Task: estimate the HSE06 result for Zn2P2O7 in C2/c, No. 15.
Answer: computed lowest direct bandgap 5.88 eV, calculated density 4.03 g/cm^3 and energy relative to the most stable decomposition products 20 meV/atom
Measurements on Zn2P2O7 (C2/c) find a density of 4.1 g/cm³ (α, directly measured density).